Co$_4$WV$_3$Ge$_4$ [Pm, #6] | BLYP (remark: doubtful: it includes the strain energy of another functional's geometry) | mixing energy relative to VCoGe and WCoGe in the Pnma structure: -1.861 meV atom⁻¹